Computed values

DFT (LDA) run on AgIr₂Mg₃, (110)-oriented film, thickness ≈ 11 Å, indices referred to the ordered cell, Au substituted for the outermost Ag finished: mean density of states in a window of roughly ±0.2 eV centred on EF = 0.486 states/eV per atom
DFT-r2SCAN run on Ti5NbCN5 in P3m1, neutral N vacancy (site 5 of 5), 48-atom cell, from the pure elements finished: formation energy E_f = 3.05 eV
DFT-r2SCAN run on Ag₂Te₂Se in #12 finished: computed electronic band gap = 0.00 eV
DFT-r2SCAN run on SnY₃Ge₃ in #63 finished: avg. distance from Sn to its 8 NNs = 3.057 angstrom
DFT-PBEsol run on BaCu2Al in P63/mmc, (10-10) surface, 3.7 Å film finished: surface energy = 1.17 J/m²
SevenNet-0 (machine-learned potential) run on Al₂PdIr₂FeTi₂ in #115, Ru on the Ir site (Ru_Ir) (8-fold site), 1 of 8 replaced finished: substitutional energy = 0.41 eV
DFT-HSE06 run on Cd₃Mg₂S₄Te in #119 finished: computed widest band gap in the vicinity of the Fermi level = 1.744 eV, computed electronic gap between occupied and empty levels = 1.744 eV
MACE-MPA-0 (machine-learned potential) run on MoHfGe in #62 finished: atomic volume = 17.1 Å^3/atom
DFT-PBEsol run on TlAgMnSnBr6 in R3 finished: total magnetic moment per atom = 0.50 Bohr magnetons per atom
AM05 run on Al₃Au₄Sr₂Ge in #115 finished: mean density of states in a window of roughly ±0.4 eV centred on EF = 0.418 states/eV per atom
DFT (LDA) run on OsLi₂Cl₆ in #148 finished: total magnetic moment per atom = 0.22 Bohr magnetons per atom
PET-OMat-S (machine-learned potential) run on Al₃RhNb₂ in #194 finished: single-crystal elastic constant C44 = 103.0 GPa, ν (Hill average) = 0.241, polycrystalline longitudinal sound velocity = 6.547 km s⁻¹, isotropic aggregate VS = 3.824 km s⁻¹, Debye temperature ΘD from the average sound velocity = 504.4 K
DFT (LDA) run on Ru6IrAg in P4/mmm finished: mean density of states in a window of roughly ±0.4 eV centred on EF = 1.188 states/eV per atom
DFT-r2SCAN run on Al₃InP₄ in #8, (010) surface, 9.8 Å thin film finished: electron affinity (EA) = 3.77 eV
DFT-HSE06 run on In₈Ag₄Sr in #12, neutral native In interstitial (Inᵢ), 26-atom simulation cell, with respect to the elemental phases (remark: doubtful: it includes the strain energy of another functional's geometry) finished: formation energy E_f = 2.25 eV
vdW-DF-cx run on Cu₄Pt₅Mo in #123, (110) surface, 7.8 Å thin film (remark: doubtful: it includes the strain energy of another functional's geometry) finished: surface energy = 2.57 J/m²
DFT-PBEsol run on FeLa₂LiO₆ in #148, Al on the O site (Al_O), 1 of 24 replaced (remark: not the ground state) finished: total spin magnetic moment of the cell = 11 Bohr magnetons, largest local magnetic moment (spin contribution) = 2.741 Bohr magnetons
DFT-PBEsol run on TiSnSi2O8 in Pmmm finished: atomic volume = 9.7 Å^3/atom
MGGAC run on Pb₃S₂Se in #11 (remark: doubtful) finished: average electron effective mass = 0.18 m_0
DFT-PBEsol run on Hg₄CdSe₂Te₃ in #22, Bi on the Te site (Bi_Te) (next to 4 Hg), 1 of 9 replaced finished: substitutional energy = 1.20 eV
DFT-r2SCAN run on rubidium permanganate in #62, (001) surface, 3.8 Å thin film finished: surface energy = 0.14 J/m²
DFT-PBEsol run on CuNaRbAs in #11, neutral As vacancy (V_As), 32-atom simulation cell, with respect to the elemental phases finished: formation energy E_f = 3.12 eV
BEEF-vdW run on ZnPd₆La₂ in #164 finished: mean density of states in a window of roughly ±0.2 eV centred on EF = 0.261 states/eV per atom
DFT-r2SCAN run on AlFeLi₂O₄ in #31, neutral Li vacancy (V_Li), 32 atoms/cell finished: total spin magnetic moment of the cell = 19 Bohr magnetons, largest local magnetic moment (spin contribution) = 3.926 Bohr magnetons
DFT-PBEsol run on CoCr₂C in #62, (100) surface, 7.7 Å thin film finished: surface energy = 3.69 J/m²
DFT (LDA) run on Al₄As₃Sb in #8 (remark: doubtful: it includes the strain energy of another functional's geometry) finished: ΔEf = -0.36 eV atom⁻¹
r2SCAN+SOC run on Zn₇CdSe₂Te₆ in #25 finished: computed widest band gap in the vicinity of the Fermi level = 1.217 eV, computed electronic gap between occupied and empty levels = 1.217 eV
DFT-r2SCAN run on PtCuMo₆ in #200 finished: bulk modulus B0 = 268 GPa
DFT-PBEsol run on Pt₂VTa in #12 finished: computed electronic band gap = 0.00 eV
DFT-PBEsol run on K₂RbH₂F in #139, (001) surface, 8.4 Å thin film finished: electron affinity (EA) = 0.81 eV
DFT-r2SCAN run on Ir₄Ru in #166 finished: unit cell dimension a = 2.707 angstrom, unit cell dimension c = 33.26 angstrom, density ρ = 20.54 g/cc, average nearest-neighbor distance ⟨dNN⟩ = 2.693 angstrom, smallest interatomic separation = 2.684 angstrom
PET-OMAD-S (machine-learned potential) run on BiCu₄Mg in #216 finished: ΔEf = -0.04 eV atom⁻¹